Simulation summary

| compound | symmetry | case | theory | remark | result |
|---|---|---|---|---|---|
| amorphous In-Ga-O with In:Ga = 1:1 | - | O atom (bonded to 2 In and 1 Ga; 2.89 Å from the defect) at an O vacancy holding one H (charge +1; as H on metal; the missing O was bonded to 2 In and 1 Ga; nearest metals Ga at 1.7 Å, In at 2.1 Å, In at 2.8 Å, Ga at 3.1 Å and Ga at 3.2 Å) | DFT (r2SCAN) | not checked against measurements; a learned potential made the glass; without the cell's charged background, about 0.2 eV higher per unit of positive charge; with the core hole its sign may differ | initial-state ΔBE(O 1s) vs. the O mean in the defect-free film -0.08 eV; O 1s binding energy shift without final-state effects, relative to the same atom in the absence of the defect 0.16 eV |
| gaseous HfH2F | - | name: fluorodihydridohafnium | ωB97X-D3(BJ) | a structure keeps a stray imaginary mode | central atom–ligand distance d(Hf–H) 1.879 Å; interatomic distance d(Hf-F) 1.901 Å; F–Hf–H angle 119 deg; H–Hf–H interatomic angle 121 deg |
| thermal ALD of NiSi on Ni/Si-terminated NiSi(111) from Ni(CH2CHCH2)Cp, then SiCl4, then H2 | - | doses: 10 Pa for 2 s then 100 Pa for 10 s then 100 Pa for 10 s, with 5 s purges | a mean-field microkinetic model on r2SCAN+rVV10//rev-vdW-DF2 (worse than guessing on published processes) | this model missed its lab check; the model has no sink for the precursor's carbon, so any that stays limits growth; no growth of NiSi, with solid C favoured; that may be false, as this functional puts deposition too far uphill | net Ni loading per cycle at T = 200 °C 0.00 atoms/nm²; net Si loading per cycle at T = 200 °C 0.00 atoms/nm² |
| amorphous InGaZnO4 (cooled at 3 K/ps) | - | O atom (bonded to 1 In and 3 Zn at 2.03 to 2.33 Å), defect-free, quenched sample 5 | LAK on r2SCAN geometries | such values missed their lab check; a learned potential made the glass | C_Q(¹⁷O) -2.13 MHz |
| OF⁺ + F + 2e⁻ channel in electron ionization of gaseous OF₂ | - | - | r2SCAN-D4//ωB97X-D3(BJ) | not checked against measurements | thermodynamic threshold (T = 0 K) 14.21 eV |
| corundum (Al₂O₃) | - | substitutional Fe on the Al site, charge -2, spin 3/2, about C3 symmetry, nucleus: O with 3 Al at 1.77 to 1.87 Å and 1 Fe at 2.02 Å, 2.02 Å from the atom with the most spin, mean of 3 alike | r2SCAN on HSE06 geometries | - | ¹⁷O quadrupole coupling constant 2.03 MHz; ∫(ρ↑ − ρ↓) dV over the atom's Voronoi cell 0.028 electrons |
| gas-phase dissociation B(SMe)3 → B(SMe)2 + SMe | - | - | r2SCAN-D4//ωB97X-D3(BJ) | not checked against measurements | dissociation energy at 0 K 3.97 eV |
| gas-phase reaction [Zn(CF3)2]2 → 2 Zn(CF3)2 | - | - | CCSD(T)//PBE0-D3(BJ) | not checked against measurements; the dimer is a loose pair | dissociation enthalpy (T = 298 K) 54.2 kJ/mol |
| 4H-SiC(0001̄) with bilayer-height steps and H termination away from the reaction site | - | reaction SiH3CH3(g) → SiH2CH3* + H* (dissociative adsorption; SiH2CH3 goes to the C atom and H to the Si atom) at an atom of a step's edge and the lower terrace's nearest (bare Si and bare C), surface cell area 2.62 nm² | transition-state theory on rev-vdW-DF2//r2SCAN+rVV10 | r2SCAN+rVV10 missed its lab check on barriers; a barrierless path may exist; a lower path may exist; the saddle may be that of another motion | log10 of the number of barrier crossings per second per free site from the gas at 1 Torr, 1100 °C 3.9; log10 of the number of barrier crossings per second per free site from the gas at 1 Torr, 1350 °C 3.7; log10 of the number of barrier crossings per second per free site from the gas at 1 Torr, 1600 °C 3.5 |
| the gas-phase reaction AsH2Ph → AsH + C6H6 | - | - | CCSD(T)//PBE0-D3(BJ) | not checked against measurements; the products need a change of spin | one-step activation enthalpy at 298 K 189.4 kJ/mol |
| the reaction Al(CH3)3I* → Al(CH3)3* + I* on Cu(111) | - | - | harmonic transition-state theory on r2SCAN+rVV10//rev-vdW-DF2 | the same calculation in rev-vdW-DF2 missed its lab check on barriers; an adsorbate has partly split; only an estimate, as no saddle converged | decadic logarithm of the forward rate coefficient in s⁻¹ at 200 °C 11.4; decadic logarithm of the forward rate coefficient in s⁻¹ at 300 °C 11.7; decadic logarithm of the forward rate coefficient in s⁻¹ at 400 °C 11.8 |
| SiOCH model surface of methylated a-SiO₂ (2.8 Si-CH₃/nm², 1.4 OH/nm²) | - | reaction O-H* + Ru(EtCp)(dmpd) → O-Ru(EtCp)* + Hdmpd (Ru(EtCp)(dmpd) = (2,4-dimethylpentadienyl)(ethylcyclopentadienyl)ruthenium), in-plane cell area 1.45 nm², pressure of the gas 10 Pa | transition-state theory on rev-vdW-DF2//r2SCAN+rVV10 | this method missed its lab check on sticking probabilities; one patch of a glass that a learned potential made; the product can fall back, so it assumes a further step that takes 1 s; the saddle may be that of another motion; the slab may have a lower form | log₁₀ of the net reaction rate per surface site (s⁻¹) at 150 °C, side reactions ignored -9.1; log₁₀ of the net reaction rate per surface site (s⁻¹) at 250 °C, side reactions ignored -6.7; log₁₀ of the net reaction rate per surface site (s⁻¹) at 350 °C, side reactions ignored -5.6; log₁₀ of the net reaction rate per surface site (s⁻¹) at 450 °C, side reactions ignored -5.0 |
| the reaction RuO3* → RuO2* + O* on Ru(0001) precovered with 5.9 I per nm² | - | 1.02 nm² cell | harmonic transition-state theory on RPBE//rev-vdW-DF2 | the saddle has no imaginary mode on a rigid slab | decadic logarithm of the forward rate coefficient in s⁻¹ at 200 °C 10.5; decadic logarithm of the forward rate coefficient in s⁻¹ at 300 °C 10.8; decadic logarithm of the forward rate coefficient in s⁻¹ at 400 °C 11.1; base-10 logarithm of the per-site reverse rate constant in s⁻¹ at 300 °C and unit coverages 3.4 |
| N_O in amorphous In-Zn oxide (In:Zn = 2:1) | - | at the oxygen site with four indium nearest neighbours at 2.07, 2.15, 2.23 and 2.52 Å prior to defect formation | HISS | a learned potential made the glass; not checked against measurements, and a related check on crystals missed; one site in one model | O vacancy filling energy relative to ½N₂ (q = 0 empty, q = -1 filled, E_F at the CBM, negative if exothermic) 1.02 eV; O vacancy filling energy relative to ½N₂ (q = +2 empty, q = -1 filled, E_F at the CBM, negative if exothermic) -0.05 eV |
| CoAl | Pm-3m | free-standing 1.2 nm thick (110) film, 6 atomic layers, 300 K, current along [001] | DFT (PBEsol) | not checked against measurements | Sharvin conductance per unit width with E_F shifted by -0.2 eV 12.1 G₀/nm; Sharvin conductance per unit width with E_F shifted by -0.1 eV 11.9 G₀/nm; Sharvin conductance per unit width with E_F shifted by +0.1 eV 9.98 G₀/nm; Sharvin conductance per unit width with E_F shifted by +0.2 eV 9.56 G₀/nm |
| supported Sn_3 cluster on bare MgO(100) | - | lowest-energy flat-lying configuration | r2SCAN+rVV10 | - | shortest Sn-Sn bond length in the cluster 2.98 Å; distance to the nearest surface O atom 2.33 Å; Q_Bader of the cluster -0.28 e; cluster-projected net spin moment, Hirshfeld scheme 0.0 μB; E_adh (vs. isolated cluster at its as-adsorbed geometry, positive if bound) 2.11 eV |
| clean m-WO₃(001) | - | etch step CH3Cl(g) → CH3 (on 1 O) + Cl (on 1 W) (CH3Cl breaking its C-Cl bond), surface unit cell of 1.08 nm² | r2SCAN+rVV10 | - | chlorine-carbon distance in the transition-state geometry, for the bond that breaks 2.44 Å; lower bound on ν‡, the imaginary frequency at the saddle point 568 cm-1 |
| amorphous In-Ga-Zn oxide (In:Ga:Zn = 1:4:1) | - | O atom (bonded to 2 Ga and 1 Zn; to 1 In, 1 Ga and 2 Zn without the defect; 3.48 Å from the defect) at an O vacancy (charge +2; the missing O was bonded to 1 In and 2 Ga; nearest metals Ga at 2.6 Å, In at 2.7 Å, Ga at 3.1 Å, Ga at 3.3 Å and Zn at 3.4 Å) | DFT (r2SCAN) | such values missed their lab check; a learned potential made the glass; includes a lasting rearrangement of the glass | C_Q(¹⁷O) -5.65 MHz; electric-field-gradient (EFG) asymmetry η 0.86 |
| Bi_i in amorphous Al₂O₃ | - | charge +3, Fermi level at the gap centre, ⟨lowest-energy site⟩ averaged over the simulation cells | HSE06 on r2SCAN geometries | not checked against measurements; a learned potential made the glass; the glass settled further in some cells | E_sol (ref. free Bi atom) 0.67 eV |
| Cd-doped polar orthorhombic Hf₀.₅Zr₀.₅O₂ (Pca2₁) with Cd on 3.12% of cation sites and charge-compensating vacancies on 1.56% of O sites | - | mechanically free, single SQS configuration Zr₁₆Hf₁₅CdO₆₃, uniform polarization flip, spacer layers turn polar and polar layers turn into spacers | r2SCAN+rVV10 | not checked against measurements; the band's highest image may be no saddle; another path to the same state is lower | switching barrier E_b 105.0 meV per formula unit |
| Co(CH₂CHCH₂) adsorbed on the Co(0001) surface | - | - | rev-vdW-DF2 | this method missed its lab check | ΔE_f (vs. Co(s), CH₄(g), H₂(g)) 3.12 eV |
| homogeneous gas reaction in which RhCl(PF₃) oxidatively adds CH₄ to afford RhH(CH₃)Cl(PF₃) | - | - | r2SCAN-D4//ωB97X-D3(BJ) | the same calculation in ωB97M-V missed its lab check on activation energies | activation enthalpy at 298 K relative to the separated reactants on the singlet surface -24.5 kJ/mol |
| bond scission in SiH₂OH* yielding SiHOH* + H* on hexagonal MoSi₂(101̄1) terminated by Si atoms | - | - | harmonic transition-state theory on RPBE//rev-vdW-DF2 | no saddle was found on the path | base-10 logarithm of the per-site reverse rate constant in s⁻¹ at 300 °C and unit coverages 8.8 |
| (111)-oriented bixbyite Y₂O₃ hydroxylated to 3.1 bridging OH per nm² and then covered with 0.5 adsorbed HF per nm² | - | removal of one surface atom as H2O(g), surface unit cell of 1.94 nm² | rev-vdW-DF2//r2SCAN+rVV10 | not checked against measurements; an upper bound | removal energy of the most easily removed site found, with surface species providing any ligands 2.01 eV |
| AlH⁺ + SH + 2e⁻ channel in electron ionization of gas-phase AlH(SH) | - | - | CCSD(T)//ωB97X-D3(BJ) | not checked against measurements | thermodynamic threshold (T = 0 K) 10.87 eV |
| Mo | Im3̄m, no. 229 | unsupported (100) film with a thickness of 3 nm, made, 19 ML thick | DFT (r2SCAN) | - | electronic density of states at the Fermi energy, N(E_F) 0.568 states/(eV atom) |
| post-reactive complex for SiCl₃(CH₂CH₂CH₃) + Si(NH₂)(OSiH₃)₃ → SiCl₂(NH₂)(CH₂CH₂CH₃) + SiCl(OSiH₃)₃ (gas phase) | - | singlet; second reactant: a molecular model of an amino group on oxide; surface modeled: silicon oxynitride | ωB97M-V//ωB97X-D3(BJ) | not checked against measurements | enthalpy change from the free reactants at 298 K -30.9 kJ/mol |
| gas-phase abstraction Co(tmeda)Cl2 + CH3 → Co(tmeda)Cl + CH3Cl | - | tmeda: tetramethylethylenediamine | transition-state theory with Eckart tunneling on r2SCAN-D4//ωB97X-D3(BJ) | not checked against measurements | base-10 logarithm of the limiting high-pressure rate constant k_∞ in cm³ molecule⁻¹ s⁻¹ at 100 °C -24.0; base-10 logarithm of the limiting high-pressure rate constant k_∞ in cm³ molecule⁻¹ s⁻¹ at 200 °C -21.9; base-10 logarithm of the limiting high-pressure rate constant k_∞ in cm³ molecule⁻¹ s⁻¹ at 300 °C -20.6; base-10 logarithm of the limiting high-pressure rate constant k_∞ in cm³ molecule⁻¹ s⁻¹ at 400 °C -19.6 |
| a free-standing (100) film of 6 cation layers cut from antipolar orthorhombic (Pbca) ZrO2 | - | indexed on a 10.1 × 5.3 × 5.1 Å cell, with 4 H2O taken up on each face per 27 Å² cell | r2SCAN+rVV10 | not checked against measurements; some molecules are loosely bound and turn easily; sensitive to the arrangement of H; the k-mesh can miss a band edge | energy from the valence band maximum to the vacuum level (average of both surfaces) 7.76 eV; EA (average of both surfaces) 3.47 eV; calculated energy band gap (counting any surface states) 4.30 eV |
| cubic In₂O₃ | - | substitutional Zr on the In site, 1 × 10²⁰ cm⁻³ defects in the +1 charge state on C2 indium sites, excluding phonon scattering by free carriers | PBEsol (partly with r2SCAN force constants) + T-matrix and Boltzmann transport | the same calculation in r2SCAN missed its lab check on dopants that give free carriers; the defect's scattering is probably a little low | lattice contribution to thermal conductivity at 300 K including boundary scattering with L_b = 20 nm 3.53 W m⁻¹ K⁻¹; lattice contribution to thermal conductivity at 300 K including boundary scattering with L_b = 100 nm 5.94 W m⁻¹ K⁻¹; lattice contribution to thermal conductivity at 300 K including boundary scattering with L_b = 1000 nm 10.0 W m⁻¹ K⁻¹ |
| process ZrCl₃(NH₂)(g) + e⁻ → ZrCl₂(NH₂)(g) + Cl⁺(g) + 2e⁻ | - | - | B2GP-PLYP-D3(BJ)//ωB97X-D3(BJ) | not checked against measurements | thermodynamic threshold (T = 0 K) 17.89 eV |
| supported Pt_3 cluster on bare ZrN(100) | - | most favorable stacked or standing-up configuration | r2SCAN+rVV10 | the program warned about an electronic state | shortest Pt-Pt bond length in the cluster 2.48 Å; distance to the nearest surface N atom 2.04 Å; Q_Bader of the cluster -1.47 e; cluster-projected net spin moment, Hirshfeld scheme 0.0 μB; E_adh (vs. isolated cluster at its as-adsorbed geometry, positive if bound) 9.44 eV |